DFT results

At the LDA on r2SCAN geometries level, the three-layer (111) twin lamella in platinum (Fm-3m) (both faces together) (remark: not checked against measurements) shows a fault energy per unit area of 323 mJ/m².
According to DFT-r2SCAN, the (111) lamella of four hexagonal-stacked layers in gallium phosphide (F-43m) (both faces together) (remark: not checked against measurements) has a fault energy per unit area of 97.8 mJ/m² and an unrelaxed fault energy of 102 mJ/m².
At the LDA on r2SCAN geometries level, the (111) coherent twin boundary in ruthenium (Fm-3m) (under 2% tensile biaxial strain in the plane) (remark: not checked against measurements) shows a fault energy per unit area of -327 mJ/m².
According to LDA on r2SCAN geometries, the (4,3) stacking fault on (0001) in silicon carbide (P63mc) (6H polytype, Zhdanov numbers counted towards the Si face) (remark: not checked against measurements) has a fault energy per unit area of 4.0 mJ/m².
According to LDA on r2SCAN geometries, the (110) antiphase boundary in cadmium telluride (F-43m) (after sliding sideways from the ideal structure, with 2×10²⁰ free holes per cm³) (remark: not checked against measurements) has a fault energy per unit area of 883 mJ/m².
According to RPBE on r2SCAN geometries, the (110) antiphase boundary in CuBe (Pm-3m) (with a shift of 1/2[1-11]) (remark: the same calculation in r2SCAN missed its lab check) has a fault energy per unit area of 287 mJ/m².
At the DFT-r2SCAN level, the (111) coherent twin boundary in iridium (Fm-3m) (remark: not checked against measurements) shows a fault energy per unit area of 203 mJ/m² and an unrelaxed fault energy of 208 mJ/m².
According to LDA on r2SCAN geometries, the I1 stacking fault on (0001) in aluminum nitride (P63mc) (under 2% tensile biaxial strain in the plane) (remark: not checked against measurements) has a fault energy per unit area of 137 mJ/m².
According to DFT-r2SCAN, the T2 (I3) stacking fault on (0001) in zinc (P63/mmc) (remark: not checked against measurements) has a fault energy per unit area of 104 mJ/m² and an unrelaxed fault energy of 121 mJ/m².
According to PBEsol on r2SCAN geometries, the intrinsic stacking fault on (111) in Ge (Fd-3m) (in a short supercell) (remark: the same calculation in r2SCAN missed its lab check on alloys) has a fault energy per unit area of 69.5 mJ/m².
At the PBEsol on r2SCAN geometries level, the antiphase boundary on (110) in AlAs (F-43m) (after sliding sideways from the ideal structure) (remark: not checked against measurements) shows a fault energy per unit area of 852 mJ/m².
According to HSE06 on r2SCAN geometries, the (111) coherent twin boundary in boron arsenide (F-43m) (a rotation twin, under 3% tensile strain along the plane's normal, counting the work against that constant stress) (remark: not checked against measurements) has a fault energy per unit area of -1.8 mJ/m².
According to LDA on r2SCAN geometries, the antiphase boundary on (110) in AlSb (F-43m) (with 10×10²⁰ free electrons per cm³) (remark: not checked against measurements) has a fault energy per unit area of 384 mJ/m².
At the PBEsol on r2SCAN geometries level, the three-layer (111) twin lamella in silver (Fm-3m) (both faces together) (remark: not checked against measurements) shows a fault energy per unit area of 25.8 mJ/m².
At the PBEsol on r2SCAN geometries level, the intrinsic stacking fault (ISF) on (111) in boron nitride (F-43m) (under 3% compressive strain along the plane's normal, counting the work against that constant stress) (remark: not checked against measurements) shows a fault energy per unit area of 312 mJ/m².
At the DFT-r2SCAN level, the (111) coherent twin boundary in zinc selenide (F-43m) (a rotation twin, under 2% tensile biaxial strain in the plane) (remark: not checked against measurements) shows a fault energy per unit area of 11.8 mJ/m².